crystal  system  theory  remark  harmonic wavenumber [cm-1]
hydroxylated (101) face of α-cristobalite SiO₂ with 4.9 OH nm⁻² present as single silanols  band of the bend of CH bonded to two C and Ir (the 6th highest in wavenumber of 8 such; one mode per cell) at the reacting site after the step O-H* + Ir(EtCp)(cod) → O-Ir(cod)* + EtCpH (cod = 1,5-cyclooctadiene), 1.6 nm² cell  r2SCAN+rVV10  such values missed their lab check in r2SCAN+rVV10; the product may have lower forms  944